First-principles data

r2SCAN+rVV10//rev-vdW-DF2 gives the reaction Cu(Me-amd)* + H* → Cu* + HMe-amd* on Al/Cu-terminated η2-CuAl(001) (axes b < c < a) (HMe-amd: N,N'-dimethylacetamidine, Me-amd: N,N'-dimethylacetamidinate) (remark: the same calculation in rev-vdW-DF2 missed its lab check; the saddle is only one stage's, and another may be higher; DFT didn't follow the whole path) an activation barrier from the separately adsorbed reactants of 1.58 eV. DFT-r2SCAN gives a defect pair of potassium at the tin position and a hydrogen interstitial (K_Sn–H_i) in alpha-SnO (charge 0, C1 but nearly Cs symmetry, local vibrational mode: the 3rd highest of 3, a bend or wag of H across its bond to O) (remark: the structure may be metastable in r2SCAN) a share of the mode's kinetic energy (on the defect's H) of 0.95, a share of the mode's kinetic energy (on an O 0.98 Å from the defect's H) of 0.03 and an angle of the motion from the c axis (for the defect's H) of 49 degrees. DFT-r2SCAN gives BaZrO3 in Pm-3m (cubic perovskite, [111] uniaxial-stress tensile loading, transverse and shear stresses relaxed) (remark: past the first instability in r2SCAN) a distance between the Ba-O neighbours that the load stretches most (at 52.5% tensile strain) of 4.031 Å, a distance between the Ba-O neighbours that the load stretches most (at 55% tensile strain) of 4.086 Å and a distance between the Ba-O neighbours that the load stretches most (at 57.5% tensile strain) of 4.141 Å. RPBE on r2SCAN+rVV10 geometries gives a ferroelectric o-phase (Pca21) ZrO2 (001) layer between two grounded W (110) contacts (8 cation planes thick, bcc W strained to fit the film, abrupt single-domain model, polarization counted from cubic fluorite, with 1/2 F added for each outermost cation at its top interface, polarized away from the top interface) (remark: not checked against measurements) a shift of the top interface's electron barrier from the stoichiometric interface's of -0.27 eV. ωB97X-D3(BJ) gives the gas-phase insertion MoHCp(CO)3 + SiH2 → Mo(SiH3)Cp(CO)3 a reaction entropy at 298 K and 1 bar of -166.5 J/(mol K) and a zero-point contribution to the reaction enthalpy of 19.6 kJ/mol. DFT-r2SCAN gives a defect pair of boron at the aluminum position and zirconium at the aluminum position (B_Al–Zr_Al) in AlN (q = +1) a Bader charge of N (one atom 1.1 Å from the defect's centre) of -2.12 e, a Bader charge of N (one atom 2.2 Å from the defect's centre) of -2.31 e, a Bader charge of N (one atom 2.3 Å from the defect's centre) of -2.32 e, a Bader charge of N (mean over 2 atoms 2.6 Å from the defect's centre) of -2.19 e, a Bader charge of Al (one atom 2.6 Å from the defect's centre) of 2.39 e and a Bader charge of N (one atom 3.0 Å from the defect's centre) of -2.33 e. DFT-r2SCAN predicts that monoclinic Hf0.75Zr0.25O2, space group P21/c, with Ti substituted on 3.12% of the cation sublattice (zero pressure, one Hf23Zr8TiO64 SQS) (remark: not checked against measurements) has an energy relative to the polar Pca21 phase of -60.3 meV per formula unit. rev-vdW-DF2 predicts that a bilayer of MoSiGeN4 (N-Si-N-Mo-N-Ge-N from the bottom) midway between AbBcBbA BaAcAaB and AbBcBbA CbBaBbC stacking (stacking order: bottom → top, anions: uppercase) (remark: not checked against measurements) has an energy relative to AbBcBbA BaAcAaB stacking of 32.84 meV per unit cell, an interlayer spacing between the facing atomic planes of 3.038 Å and an electrostatic potential step (vacuum above minus below) of -1063.9 mV. r2SCAN+rVV10 gives the reaction Mg-O-H* + InMe3 → Mg-O-InMe2* + CH4 (next cycle's ligand exchange; following O-H* + MgCp2 → O-Mg(C5H5)* + CpH and then O-Mg(C5H5)* + H2O → O-Mg(OH)* + CpH; the grafted Mg is bonded to two O and one OH of the surface) on α-cristobalite SiO2(101) with 4.9 single silanols per nm² (1.63 nm² cell) (remark: this method missed its lab check on barriers; the reference surface relaxed to a lower form; the starting fragment isn't quite the equation's) an activation barrier (from the adsorbed state) of 0.30 eV, a transition-state energy (relative to the separated reactants) of -0.86 eV and a reverse barrier (from the adsorbed products) of 1.52 eV. r2SCAN+rVV10//rev-vdW-DF2 gives a SiH3SiH2SiH2 adsorbate on Si-terminated NbSi2(10-12) bearing 9.1 Cl atoms nm⁻² (slab cell with a surface area of 1.53 nm²) (remark: the same calculation in rev-vdW-DF2 missed its lab check on clean surfaces; the surface itself rearranges; the layer rearranges into a higher form than its reference, and a lower one may exist; the layer has a lower arrangement that the search missed; the search may have missed a lower arrangement of the layer; may include a further rebuilding of the surface) a formation energy (against SiH4(g) and H2(g)) of -0.82 eV. rev-vdW-DF2 with HSE06 band edges gives an argon interstitial (Ar_i) in 3R-MoS2 in R3m (each chemical potential set to the energy per atom of the pure element) (remark: a lower state may be missing; not converged with the cell's size; not checked against measurements) a formation energy with Fermi level in mid gap of 3.97 eV and a most stable charge with Fermi level in mid gap of 0.00 e. rev-vdW-DF2 gives Hf-substituted NiAl(100) (Al-terminated, one Al → Hf, site depth 2.9 Å) (remark: this method missed its lab check on pure metals) a segregation energy (from the like site 5.7 Å deep, negative if this site is favored) of -0.24 eV.